First-principles data

Q: What does HSE06//r2SCAN+rVV10 give for the removal of one surface atom as SiCl(g) on Si(110), with one H on each top Si atom, after replacing 4.8 H per nm² by Cl (1.25 nm² cell) (remark: not checked against measurements; an upper bound)?
A: The lowest removal energy found among the sites, with any ligands supplied by the surface is 5.26 eV.

Q: What does DFT-r2SCAN give for a Ga atom (bonded to 4 O; 3.10 Å from the defect) at interstitial H (charge -1; as a hydroxyl; nearest metals Zn at 2.4 Å, Zn at 2.4 Å, Ga at 3.1 Å, In at 3.4 Å and Ga at 3.4 Å) in a-In–Ga–Zn–O with cation ratio In:Ga:Zn = 1:1:4 (remark: such values missed their lab check; a learned potential made the glass; metals trap two of the electrons, and in HSE06 such forms are almost never as stable as charge +1)?
A: The ⁷¹Ga quadrupolar coupling constant C_Q is 11.7 MHz and the EFG asymmetry parameter η is 0.54.

Q: What does DFT-r2SCAN give for missing O atom with S added, near the boundary of amorphous Al2O3 on amorphous InGa3Zn2O8 (0.3 Å into the a-InGa3Zn2O8 from interface 1) (remark: one site in one model; a metastable level in HSE06; the glass itself may hold the carrier; includes a wider rearrangement of the stack; an unsure charge correction; the same calculation in HSE06 missed its lab check)?
A: The trap energy E_T − E_V for the +3/+2 transition, with respect to the a-InGa3Zn2O8 valence band is 0.22 eV.

Q: What does ωB97M(2) with measured sublimation enthalpies give for the reaction Mo((CH3)3CN)2(N(CH3)2)2(g) + 6 H2O2(g) → Mo(s) + 12 CO(g) + 21 H2(g) + 2 N2(g) (remark: the same calculation in ωB97M-V missed its lab check)?
A: The enthalpy change of the reaction at 298 K is -3.84 eV.

Q: What does DFT (LDA) give for antipolar orthorhombic (Pbca) Hf0.5Zr0.5O2 with Be on 9.38% of the cation sites and compensating vacancies on 4.69% of the O sites (stress-free, one quasi-random Zr15Hf14Be3O61 cell) (remark: not checked against measurements)?
A: The energy referenced to the polar Pca21 structure is -17.4 meV per formula unit.

Q: What does r2SCAN ΔSCF give for a Ga atom (neighbours O at 1.86, 1.87, 1.91, 1.92 and 2.10 Å; nearest metal Ga at 2.80 Å; 2.49 Å from the defect) at interstitial H (charge +1; as a hydroxyl; nearest metals Ga at 2.5 Å, In at 2.6 Å, Zn at 2.7 Å, Ga at 2.9 Å and Ga at 3.3 Å) in a-In–Ga–Zn–O with cation ratio In:Ga:Zn = 1:3:2 (remark: not checked against measurements; a learned potential made the glass; without the cell's charged background, about 0.2 eV higher per unit of positive charge)?
A: The E_B(Ga 2p) − ⟨E_B(Ga 2p, defect-free film)⟩ is -0.02 eV.

Q: What does r2SCAN ΔSCF on r2SCAN+rVV10 geometries give for a surface Ru atom (bonded to H, 6 Al and 4 Ru; level with the adsorbate-free surface's top heavy atom) beside reacted HCOOH (split into CHO2 (on Al and Ru) and H (on Ru)) on clean RuAl(110) (adsorption density 1.00 nm⁻²) (remark: its lab check passed, but had no case like this; other products may be lower)?
A: The XPS chemical shift of Ru 3d5/2 from the substrate component is -0.07 eV, the initial-state Ru 3d5/2 chemical shift referenced to the substrate signal is 0.06 eV and the final-state (screening) contribution to the Ru 3d5/2 binding energy shift from the substrate line is -0.13 eV.

Task: estimate the a collision-limit estimate on PBE0-D3(BJ) result for the gas-phase reaction Ru(dmae)2 → Ru(dmae) + dmae (dmae: 2-dimethylaminoethoxo) (remark: not checked against measurements; a ground state's spin is unsure).
Answer: log10 of the upper limit to the high-pressure-limit rate constant (s⁻¹) at 200 °C -31.9, log10 of the upper limit to the high-pressure-limit rate constant (s⁻¹) at 300 °C -22.6 and log10 of the upper limit to the high-pressure-limit rate constant (s⁻¹) at 400 °C -16.0